DFT results

- gas-phase ligand-exchange reaction MoBr4 + Si2H6 → MoHBr3 + SiH3SiH2Br: PBE0-D3(BJ)//ωB97X-D3(BJ) (remark: not checked against measurements) H(TS) − H(separated reactants) at 298 K on the triplet (S = 1) surface 79.0 kJ/mol
- gas-phase reaction TaBr5 + NH3 → TaBr4(NH2) + HBr: PBE0-D3(BJ) (remark: not checked against measurements; the barrier from the reactants' complex may be much higher) enthalpy of activation at 298 K (one step, relative to separated reactants) 24.4 kJ/mol, entropy of activation at 298 K and 1 bar (elementary step, from separated reactants) -149 J/(mol K)
- gas-phase reaction Hf(NMe2)3(OtBu) → Hf(NMe2)3(OH) + Me2C=CH2: ωB97M-V//PBE0-D3(BJ) (remark: not checked against measurements) ΔH‡ (298 K), one step 256.7 kJ/mol, one-step free-energy barrier, ΔG‡, at T = 298 K and p = 1 bar 257 kJ/mol, one-step free-energy barrier, ΔG‡, at T = 500 K and p = 1 bar 256 kJ/mol, one-step free-energy barrier, ΔG‡, at T = 700 K and p = 1 bar 255 kJ/mol
- gas-phase reaction Zr(OtBu)4 + H2S → Zr(OtBu)3(SH) + tBuOH: ωB97M-V//PBE0-D3(BJ) (remark: not checked against measurements; the saddle lies below the separated products; the barrier from the reactants' complex may be much higher) enthalpy of activation at 298 K (one step, relative to separated reactants) 6.8 kJ/mol, Gibbs free energy of activation at 298 K and 1 bar (one step, relative to separated reactants) 66 kJ/mol, Gibbs free energy of activation at 500 K and 1 bar (one step, relative to separated reactants) 106 kJ/mol, Gibbs free energy of activation at 700 K and 1 bar (one step, relative to separated reactants) 146 kJ/mol
- gas-phase reaction SnH3(NMe2) → SnH4 + MeN=CH2: ωB97M-V//PBE0-D3(BJ) (remark: not checked against measurements) ΔH‡ (298 K), one step 262.8 kJ/mol, one-step free-energy barrier, ΔG‡, at T = 298 K and p = 1 bar 264 kJ/mol, one-step free-energy barrier, ΔG‡, at T = 500 K and p = 1 bar 264 kJ/mol, one-step free-energy barrier, ΔG‡, at T = 700 K and p = 1 bar 265 kJ/mol
- the gas-phase reaction HfCl4 + Si(OH)2(OSiH3)2 → Hf(OSi(OH)(OSiH3)2)Cl3 + HCl, second reactant: a molecular model of a geminal silanol; surface modeled: silica: ωB97M-V//ωB97X-D3(BJ) (remark: not checked against measurements; the saddle lies below the separated products; another of the model's groups binds in the highest saddle, which may lie too low) 298 K activation enthalpy for the singlet channel measured from the separated-reactant asymptote -29.2 kJ/mol
- gas-phase reaction SiCl3(CH2CH2CH3) + B(OH)(OSiH3)2 → SiCl2(CH2CH2CH3)(OB(OSiH3)2) + HCl, second reactant: a molecular model of boron's hydroxyl; surface modeled: silica: r²SCAN-D4//ωB97X-D3(BJ) (remark: not checked against measurements; part of the path wasn't followed, so the barrier may be higher) 298 K activation enthalpy for the singlet channel measured from the separated-reactant asymptote 88.9 kJ/mol
- gas-phase oxidative addition Ir(EtCp) + NH3 → IrH(EtCp)(NH2): r²SCAN-D4//ωB97X-D3(BJ) (remark: the same calculation in ωB97M-V missed its lab check on activation energies; strong spin-orbit coupling is left out) 298 K activation enthalpy for the singlet channel measured from the separated-reactant asymptote -90.5 kJ/mol
- gas-phase reaction InMe2(OiPr) → InHMe2 + Me2CO: r²SCAN-D4//PBE0-D3(BJ) (remark: not checked against measurements; the saddle lies below the separated products) ΔH‡ (298 K), one step 84.4 kJ/mol
- gas-phase reaction Pb(NEt2)2 → Pb(NHEt)(NEt2) + C2H4: CCSD(T)//PBE0-D3(BJ) (remark: not checked against measurements) ΔH‡ (298 K), one step 233.9 kJ/mol
- the gas-phase reaction Si(vinyl)(NMe2)3 → SiH(NMe2)3 + C2H2: ωB97M(2)//PBE0-D3(BJ) (remark: not checked against measurements) ΔH‡ (298 K), one step 369.4 kJ/mol
- reaction of MoOCl4 with SiHCl3 to form MoO(SiCl3)Cl3 and HCl in the gas phase: ωB97M-V//ωB97X-D3(BJ) (ωB97X-V for some structures) (remark: not checked against measurements) 298 K activation enthalpy for the singlet channel measured from the separated-reactant asymptote 140.9 kJ/mol
- abstraction Al(CH3)2Cl(g) + H(g) → Al(CH2)(CH3)Cl(g) + H2(g): CCSD(T)//ωB97X-D3(BJ) (remark: the same calculation in ωB97M-V missed its lab check on activation energies) 298 K activation enthalpy for the doublet channel measured from the separated-reactant asymptote 31.5 kJ/mol
- the gas-phase reaction Hf(nBu)(NMe2)3 → HfH(NMe2)3 + C4H8, C4H8: 1-butene: ωB97M-V//PBE0-D3(BJ) (remark: not checked against measurements) ΔH‡ (298 K), one step 129.6 kJ/mol, one-step free-energy barrier, ΔG‡, at T = 298 K and p = 1 bar 134 kJ/mol, one-step free-energy barrier, ΔG‡, at T = 500 K and p = 1 bar 136 kJ/mol, one-step free-energy barrier, ΔG‡, at T = 700 K and p = 1 bar 138 kJ/mol
- gas-phase reaction CH3CH(CH3)NCCH2 → CH3CHCH2 + CH2CNH: RPBE//ωB97M-V (remark: the same calculation in ωB97M-V missed its lab check on main-group barriers) enthalpy of activation at 298 K for a single step 214.5 kJ/mol
- gas-phase reaction Rh(EtCp)(chd) → Rh(cyclo[CH2CHCHCHCHCH]) + EtCpH, EtCpH: 1-ethylcyclopentadiene, chd: 1,3-cyclohexadiene: r²SCAN+rVV10//PBE0-D3(BJ) (remark: the same calculation in ωB97M-V missed its lab check on main-group barriers; the saddle lies below the separated products) enthalpy of activation at 298 K for a single step 263.3 kJ/mol
- gas-phase reaction Al(CH3CH(CH2)CH3)2(Me-amd) → Al(CH3CH(CH2)CH2)(Me-amd) + CH3CH(CH3)CH3, Me-amd: N,N'-dimethylacetamidinate: r²SCAN-D4//PBE0-D3(BJ) (remark: the same calculation in ωB97M-V missed its lab check on main-group barriers) enthalpy of activation at 298 K for a single step 222.2 kJ/mol
- gas-phase reaction Al(tBu)Cl2 → AlHCl2 + Me2C=CH2: CCSD(T)//PBE0-D3(BJ) (remark: the same calculation in ωB97M-V missed its lab check) ΔH‡ (298 K), one step 153.9 kJ/mol
- the gas-phase reaction CoCp2 + HF → CoCpF + CpH: CCSD(T)//PBE0-D3(BJ) (remark: not checked against measurements; a ground state's spin is unsure; a large T1 diagnostic; the products need a change of spin; the barrier from the reactants' complex may be much higher) enthalpy of activation at 298 K (one step, relative to separated reactants) 123.5 kJ/mol
- gas-phase reaction GeH3(tBu) → GeH2 + isobutane: ωB97M(2)//PBE0-D3(BJ) (remark: the same calculation in ωB97M-V missed its lab check) ΔH‡ (298 K), one step 250.1 kJ/mol
- gas-phase reaction Al(CH3CH(CH2)CH3)2(N(CH3)2) → AlH(CH3CH(CH2)CH3)(N(CH3)2) + CH3C(CH2)CH3: PBE0-D3(BJ) (remark: the same calculation in ωB97M-V missed its lab check on main-group barriers) enthalpy of activation at 298 K for a single step 126.5 kJ/mol, S(TS) − S(reactants) at 298 K and 1 bar, single step -3 J/(mol K)
- gas-phase abstraction Ru(cymene)(chd) + H → Ru(cyclo[C(CH(CH2)(CH3))CHCHC(CH3)CHCH])(chd) + H2, chd: 1,3-cyclohexadiene, cymene: p-cymene: ωB97M-V//ωB97X-D3(BJ) (remark: this method missed its lab check on activation energies) 298 K activation enthalpy for the doublet channel measured from the separated-reactant asymptote 38.6 kJ/mol
- the gas-phase reaction SiCl3OC(CH3)(CHC(CH3)(O)) → CH3C(O)CHCCH2 + SiCl3OH: optB88-vdW//PBE0-D3(BJ) (remark: the same calculation in ωB97M-V missed its lab check on main-group barriers) enthalpy of activation at 298 K for a single step 276.3 kJ/mol
- homogeneous gas reaction MoO2Cl2 + CH3 → MoO2Cl + CH3Cl (abstraction route): PBE0-D3(BJ)//ωB97X-D3(BJ) (remark: the same calculation in ωB97M-V missed its lab check on activation energies; the saddle lies below the separated products) 298 K activation enthalpy for the doublet channel measured from the separated-reactant asymptote 43.5 kJ/mol